Computed values

| Formula | Symmetry | System | Functional | Result |
|---|---|---|---|---|
| lanthanum antimonide | P-6m2, no. 187 | (20-21) surface plane | r²SCAN | surface energy 0.8 J/m2 |
| K4SnO4 | P-1 | temperature: 300 | r²SCAN | lattice thermal conductivity in its best direction at 300 K by the Boltzmann equation in r2SCAN 1.48 W/(m K); mean lattice thermal conductivity with one isotope of each element at 300 K by the Boltzmann equation in r2SCAN 1.27 W/(m K); share of the heat-carrying phonons' scattering that is by four-phonon collisions at 300 K by the Boltzmann equation in r2SCAN 15.0 %; free path beyond which half of the heat is carried at 300 K by the Boltzmann equation in r2SCAN 11.1 nm; lattice thermal conductivity along a at 300 K by the Boltzmann equation in r2SCAN 1.19 W/(m K); lattice thermal conductivity along b at 300 K by the Boltzmann equation in r2SCAN 1.38 W/(m K) |